Calculated properties

1. otherwise H-passivated 4H-SiC(0001), reaction H2(g) + Cl* → H* + HCl(g) (exchange with a surface group; the two bonds swap partners) at a surface Si atom, a neighbouring Si bears H, 0.98 nm² cell: rev-vdW-DF2//r2SCAN+rVV10 (remark: not checked against measurements) Ea (relative to the adsorbed state) 2.50 eV, ETS − E(separated reactants) 2.46 eV, reverse barrier from the adsorbed products 1.61 eV
2. adsorbed MoO2Cl2 on tetragonal MoSi2(112) (Si termination, 8.1 Cl/nm² preadsorbed), 1.24 nm² cell: optB88-vdW//rev-vdW-DF2 (remark: the same calculation in rev-vdW-DF2 missed its lab check on clean surfaces; the surface itself rearranges; the layer rearranges into a higher form than its reference, and a lower one may exist; it may split as it lands; the layer has a lower arrangement that the search missed; may include a further rebuilding of the surface) adsorption energy E_ads (negative = bound) -1.12 eV
3. bare monoclinic HfO2(-111), ordered monolayer of the carboxylic acid C13H23F3O2 (R-COOH → RCOO* + H*, R = 12,12,12-trifluorododecyl, H* on a surface anion): r2SCAN+rVV10 on rev-vdW-DF2 geometries (remark: not checked against measurements; a small difference, which magnifies errors) ΔE per added molecule (2.29 → 4.58 molecules/nm², ΔE < 0 favorable) -2.4 eV
4. H-terminated Si0.5Ge0.5(100)-(2×1) (one H per dimer atom), band of the Ge-H stretch of GeH bonded to Ge and two Si (one mode per cell) at the reacting site before the step Si-H* + HfCl4 → Si-HfCl3* + HCl, 1.2 nm² cell: r2SCAN+rVV10 (remark: one random arrangement of the alloy) harmonic wavenumber 2066 1/cm, Morse-corrected vibrational frequency 1985 1/cm, harmonic wavenumber ν̃ of the deuterated analogue (D instead of H) 1470 1/cm
5. HF adsorbed on W(110): rev-vdW-DF2 (remark: this method missed its lab check on binding energies) G_ads (harmonic), 10 Pa, 200 °C 0.64 eV, G_ads (harmonic), 10 Pa, 300 °C 0.83 eV, G_ads (harmonic), 10 Pa, 400 °C 1.02 eV
6. gas-phase dissociation SnCl3(OPh) → SnCl3 + OPh: B2GP-PLYP-D3(BJ)//ωB97X-D3(BJ) (remark: not checked against measurements; spin-contaminated) bond cleavage energy at 0 K 2.56 eV
7. a-MoO3 with 4.1 OH/nm² (Mo native oxide model), reaction O-H* + Hf(NMe2)4 → O-Hf(NMe2)3* + HNMe2 (Hf(NMe2)4 = tetrakis(dimethylamido)hafnium) at a full inhibitor layer of aniline (bound by aniline + OH* → C6H6N* + H2O; 2.7 per nm²), 1.46 nm² cell, gas at 10 Pa: transition-state theory on rev-vdW-DF2//r2SCAN+rVV10 (remark: not checked against measurements; a structure isn't fully relaxed; from a constrained structure, not a true saddle; its electronic state is in doubt; one patch of a glass that a learned potential made; with estimated vibrations) log₁₀ of the net reaction rate per surface site (s⁻¹) at 150 °C, side reactions ignored -1.8, log₁₀ of the net reaction rate per surface site (s⁻¹) at 250 °C, side reactions ignored -1.9, log₁₀ of the net reaction rate per surface site (s⁻¹) at 350 °C, side reactions ignored -2.1
8. Ru(0001), with a full layer of H in fcc hollows, N atom (bonded to 3 Ru of the surface) of adsorbed atomic N, coverage 0.99 per nm²: r2SCAN+rVV10 (remark: at best metastable, as a reacted form is lower; a bond of the surface opens) N–Ru bond length to the surface 1.95 angstrom, vertical position with respect to the top non-H surface atom prior to adsorption 1.3 angstrom
9. subsurface interstitial O under the Si-terminated CoSi2(111) surface, the most weakly bound atom of an adsorbed layer of 10.1 O atoms/nm² (5 per cell), with the others left on the surface, most stable site 2.58 to 5.16 Å deep: rev-vdW-DF2 (remark: the layer reconstructs the surface, and other reconstructions may be lower; metastable, as a structure with a displaced host atom lies lower) vertical offset of O above the highest atoms of the clean substrate -3.39 angstrom, nearest O–Si separation 1.69 angstrom, nearest O–Co separation 1.90 angstrom, minimum separation between this O and the remaining O adatoms 4.72 angstrom, q_Bader(O) -1.55 e
10. electron-induced heterolytic dissociation Co(SiH3)(CO)4 → Co(SiH3)(CO)3⁻ + CO⁺ in the gas phase: ωB97M-V//ωB97X-D3(BJ) (remark: not checked against measurements; the double hybrid and the other functionals disagree) 0 K thermochemical limit for the reaction 13.54 eV
11. unsupported 5-cation-layer ZrO2 (101) slab cleaved from the tetragonal P42/nmc phase, indexed on a 3.6 × 3.6 × 5.2 Å cell, with 3 H2O taken up on each face per 45 Å² cell: r2SCAN+rVV10 (remark: not checked against measurements) avg. bond length of surface O (CN = 3) 2.12 angstrom, average net atomic charge (Bader) of surface oxygen with 3 cation neighbors -1.31 e, avg. bond length of surface O (CN = 4) 2.26 angstrom, average net atomic charge (Bader) of surface oxygen with 4 cation neighbors -1.34 e, average bond length of surface OH bonded to 1 metal atom 2.08 angstrom, average Bader charge on surface OH species coordinated to 1 metal atom -0.69 e
12. gas-phase ion-pair formation e⁻ + LaH(NHMe)2 → La(NHMe)2⁺ (rearranged) + H⁻ + e⁻: r2SCAN-D4//ωB97X-D3(BJ) (remark: not checked against measurements) 0 K thermochemical limit for the reaction 6.76 eV